amorphous InGaZnO₄ generated with a cooling rate of 3 K/ps, O atom (bonded to 1 In, 1 Ga and 2 Zn at 1.86 to 2.24 Å), defect-free, melt-quenched sample 8 / r2SCAN with semicore states (remark: such values missed their lab check; a learned potential made the glass) / ¹⁷O quadrupolar coupling constant C_Q: 2.76 MHz